DFT results

We ran r2SCAN on ordered Cd0.75Zn0.25S0.25Te0.75 (space group R3m) ((11-20) biaxial strain, ε = +3%) (remark: without LO-TO splitting) and found that its highest zone-center phonon is 253 cm⁻¹.

We ran HSE06 on CuNiIn3 (space group P3m1) and found that its density of states within about 0.2 eV of the Fermi level is 0.176 states/eV per atom.